Simulation summary

We ran DFT-r2SCAN on BAlPSb (space group I2$_{1}$2$_{1}$2$_{1}$) and found that its mean electron effective mass is 0.28 m_e.
When ZnHgCd$_{2}$S$_{4}$ (space group Pm) (biaxial ε$_{∥}$ = +3%, (001) plane) is calculated with DFT (LDA), the mean electron effective mass is 0.09 m_e.
When CS$_{2}$ (space group P4$_{2}$/mnm) is calculated with rev-vdW-DF2 (remark: doubtful), the mean electron effective mass is 1.11 m_e.
When Zn$_{5}$SnSe$_{2}$Te$_{4}$ (space group P3m1) is calculated with DFT-HSE06, the mean electron effective mass is 0.72 m_e.
We ran r²SCAN+D4 on C4H8N10O8 (space group P-1) (at 2 GPa) (remark: doubtful) and found that its mean electron effective mass is 4.22 m_e.
When TeAsBr (space group C2/m) is calculated with MGGAC, the mean electron effective mass is 0.32 m_e.
When ordered In$_{0.5}$Al$_{0.5}$P (space group P$\bar{4}$m2) is calculated with DFT (LDA) (remark: doubtful), the mean electron effective mass is 0.15 m_e.
We ran TASK on V$_{2}$Se$_{5}$ (space group Pmmn) and found that its mean electron effective mass is 1.00 m_e.
When Al$_{6}$InSb$_{7}$ (space group R3) (with the lattice vectors of InGa$_{6}$Sb$_{7}$) is calculated with DFT (LDA), the mean electron effective mass is 0.30 m_e.
We ran DFT-PBEsol on CaK2I4 (space group C2/m) (remark: doubtful) and found that its mean electron effective mass is 0.70 m_e.
When TaYO$_{4}$ (space group Cmc2$_{1}$) ([001] axis strained by +3%, remaining dimensions unchanged) is calculated with DFT-r2SCAN, the mean electron effective mass is 1.57 m_e.
We ran r²SCAN+D3(BJ) on C$_{14}$H$_{8}$O$_{2}$ (space group P2$_{1}$/c) and found that its mean electron effective mass is 2.87 m_e.
We ran DFT-r2SCAN on C6H5NO3 (space group P21/m) (at 1 GPa) and found that its mean electron effective mass is 1.95 m_e.
When GaInSc$_{3}$N$_{5}$ (space group Imm2) is calculated with DFT-PBEsol, the mean electron effective mass is 0.30 m_e.
When Sr$_{3}$As$_{2}$O$_{8}$ (space group R$\bar{3}$m) is calculated with DFT-r2SCAN, the mean electron effective mass is 0.42 m_e.
When AlLiSiGeO$_{6}$ (space group P2) (biaxial ε$_{∥}$ = +0.5%, (010) plane) is calculated with DFT-PBEsol, the mean electron effective mass is 0.52 m_e.
We ran vdW-DF2 on C$_{10}$O$_{10}$Tc$_{2}$ (space group C2/c) (remark: doubtful) and found that its mean electron effective mass is 2.37 m_e.
When Zn3InGaSe6 (space group R3) is calculated with vdW-DF2, the mean electron effective mass is 0.12 m_e.
We ran DFT-r2SCAN on AgCuAsO$_{3}$ (space group Pc) and found that its mean electron effective mass is 2.01 m_e.
When ordered Sr$_{0.75}$Ca$_{0.25}$O (space group Pm$\bar{3}$m) is calculated with AM05+U, the mean electron effective mass is 0.53 m_e.
We ran r²SCAN+rVV10 on Lu2S3 (space group R-3m) (+2% biaxial strain in the (0001) plane) and found that its mean electron effective mass is 0.64 m_e.
When Rb3KZn2Pb2 (space group Pm) ((001) in-plane biaxial strain of -1.5%) is calculated with DFT-r2SCAN (remark: doubtful), the mean electron effective mass is 0.38 m_e.
We ran DFT-PBEsol on Cs2RbKCd4P4 (space group C2/m) (+1% biaxial strain in the (010) plane) (remark: doubtful: the gap is so narrow that the bands may be inverted) and found that its mean electron effective mass is 0.04 m_e.
We ran DFT (LDA) on PbB$_{2}$SnO$_{6}$ (space group R$\bar{3}$) and found that its mean electron effective mass is 0.51 m_e.